First-principles data

formula, symmetry, theory, result
K2CsBS3, "Pmmn, orthorhombic", r2SCAN+rVV10, minimum boron–sulfur bond distance d_min 1.82 Å; minimum potassium–sulfur bond distance d_min 3.06 Å; minimum cesium–sulfur bond distance d_min 3.61 Å
InCo3Sc4, "P4/mmm, tetragonal", r2SCAN, minimum scandium–cobalt bond distance d_min 2.68 Å; minimum scandium–indium bond distance d_min 3.12 Å
WHgO3F2, "P2_1/m, monoclinic", r2SCAN, minimum tungsten–oxygen bond distance d_min 1.78 Å; minimum tungsten–fluorine bond distance d_min 2.00 Å; minimum mercury–oxygen bond distance d_min 2.02 Å
BiAuMg4, "P4/mmm, tetragonal", r2SCAN, minimum magnesium–gold bond distance d_min 2.76 Å; minimum magnesium–bismuth bond distance d_min 3.01 Å
titanium(II) telluride, "I4_1md, tetragonal", r2SCAN, minimum titanium–tellurium bond distance d_min 2.79 Å
C13H11ClN2OPt, "P-1, triclinic", r2SCAN+rVV10, minimum hydrogen–carbon bond distance d_min 1.08 Å; minimum nitrogen–carbon bond distance d_min 1.30 Å; minimum carbon–oxygen bond distance d_min 1.33 Å; minimum C–C interatomic distance 1.38 Å; minimum nitrogen–platinum bond distance d_min 1.94 Å; minimum platinum–chlorine bond distance d_min 2.31 Å
B2 VRu, Pm-3m, r2SCAN, minimum vanadium–ruthenium bond distance d_min 2.60 Å
CsAgTeF6, P1, r2SCAN, minimum tellurium–fluorine bond distance d_min 1.91 Å; minimum silver–fluorine bond distance d_min 2.15 Å; minimum cesium–fluorine bond distance d_min 2.89 Å
Pd4Sr2P3, "I-4m2, tetragonal", r2SCAN, minimum palladium–phosphorus bond distance d_min 2.35 Å; minimum strontium–phosphorus bond distance d_min 3.15 Å
In5Pd4Sr2, "Fmmm, orthorhombic", r2SCAN, minimum palladium–indium bond distance d_min 2.69 Å; minimum strontium–palladium bond distance d_min 3.40 Å
Sc3MnNa3Se8, "R-3m, rhombohedral", r2SCAN, minimum manganese–selenium bond distance d_min 2.56 Å; minimum scandium–selenium bond distance d_min 2.70 Å; minimum sodium–selenium bond distance d_min 2.96 Å
In3AsSe2S, "Pmn2_1, orthorhombic", r2SCAN+rVV10, minimum indium–sulfur bond distance d_min 2.50 Å; minimum indium–selenium bond distance d_min 2.52 Å; minimum indium–arsenic bond distance d_min 2.59 Å
anhydrous calcium sulfate, "I4_1/amd, tetragonal", r2SCAN, minimum sulfur–oxygen bond distance d_min 1.48 Å; minimum calcium–oxygen bond distance d_min 2.40 Å
Cu3Pt2Ti4, "P-3m1, trigonal", r2SCAN, minimum Cu–Cu interatomic distance 2.50 Å; minimum Ti–Ti interatomic distance 2.50 Å; minimum titanium–platinum bond distance d_min 2.54 Å; minimum titanium–copper bond distance d_min 2.70 Å
ordered Cs2.5K0.5Bi, "P-6m2, hexagonal", r2SCAN+rVV10, minimum cesium–bismuth bond distance d_min 3.75 Å; minimum potassium–bismuth bond distance d_min 3.75 Å; minimum Cs–Cs interatomic distance 3.91 Å
Au2Sr6N3Cl, "P-3m1, trigonal", r2SCAN, minimum strontium–nitrogen bond distance d_min 2.60 Å; minimum strontium–chlorine bond distance d_min 3.13 Å; minimum strontium–gold bond distance d_min 3.26 Å
AgBCl4, P-42c, r2SCAN+rVV10, minimum boron–chlorine bond distance d_min 1.86 Å; minimum silver–chlorine bond distance d_min 2.54 Å
BePuO5H, "C2/c, monoclinic", r2SCAN, minimum oxygen–hydrogen bond distance d_min 0.97 Å; minimum beryllium–oxygen bond distance d_min 1.62 Å; minimum plutonium–oxygen bond distance d_min 1.87 Å
C18H20B2F6MnN12Sb, "P-1, triclinic", r2SCAN+rVV10, minimum carbon–hydrogen bond distance d_min 1.08 Å; minimum boron–hydrogen bond distance d_min 1.20 Å; minimum carbon–nitrogen bond distance d_min 1.34 Å; minimum antimony–fluorine bond distance d_min 1.89 Å; minimum manganese–nitrogen bond distance d_min 1.97 Å
Ni2W, "Immm, orthorhombic", r2SCAN, minimum tungsten–nickel bond distance d_min 2.53 Å
MnNiMg14O16, "P4/mmm, tetragonal", r2SCAN+U, minimum magnesium–oxygen bond distance d_min 2.05 Å; minimum manganese–oxygen bond distance d_min 2.11 Å; minimum nickel–oxygen bond distance d_min 2.11 Å
SnCuRh2, "P4/mmm, tetragonal", r2SCAN, minimum rhodium–copper bond distance d_min 2.67 Å; minimum rhodium–tin bond distance d_min 2.67 Å
C17H12BrFN2O2, "P-1, triclinic", r2SCAN+rVV10, minimum carbon–bromine bond distance d_min 1.90 Å
Ni13Nd3B2, "P6/mmm, hexagonal", r2SCAN, minimum nickel–boron bond distance d_min 2.04 Å; minimum Ni–Ni interatomic distance 2.43 Å; minimum neodymium–nickel bond distance d_min 2.88 Å